Computed values

compound	symmetry	case	method	remark	result
ordered GaP0.6As0.4	#160	-	PBE	-	lattice constant a 3.960 Å; lattice constant c 48.51 Å; density 4.471 g/cm³; mean distance to the nearest neighbour 2.407 Å
ordered In0.2Ga0.8N	#160	+4.5% [11-20]/[1-100] shear strain	GFN1-xTB (tight binding)	-	energy relative to the unstrained cell 4.409 meV/atom; shear stress 2.301 GPa
dimanganese phosphide	#189	FM state	PBEsol	-	energy of formation -0.6 eV per atom
B2 MnPd	#221	-	r2SCAN	not the ground state; doubtful	mean Fermi velocity 5.421 10⁵ m/s